First-principles data

With r²SCAN, we obtain for Gd2Ge2O7 (space group P1) a G of 48 GPa and a tensile modulus of 126 GPa.
With r²SCAN+U, we obtain for NaCu2O2 (space group Pnma) a G of 37 GPa and a tensile modulus of 96 GPa.
With r²SCAN, we obtain for TiIr3O8 (space group No. 3) a G of 93.7 GPa and a tensile modulus of 251 GPa.
Calculations on CoRhBi2 (space group No. 164) with r²SCAN+rVV10 yield a G of 37 GPa and a tensile modulus of 98 GPa.